Task: estimate the PBEsol result for HgZnCd2S4 (Amm2).
Answer: volume per atom 23.5 Å^3/atom